CsAuF4 (space group Pm-3m) | r²SCAN | magnetic moment: 0.00 μB/atom
AuSr2AgO4 (space group No. 12) | HSE06 | magnetic moment: 0.00 μB/atom